DFT results

When D019 Fe3Ga is calculated with DFT-PBEsol, the mean spin polarisation of a current that phonons alone scatter is 45 %, the largest spin polarisation along any direction of a current that phonons alone scatter is 48 %, the size of the mean spin polarisation of a current that phonons alone scatter is 45 % and the phonon-limited resistivity at 300 K along the best direction is 28.10 μΩ cm.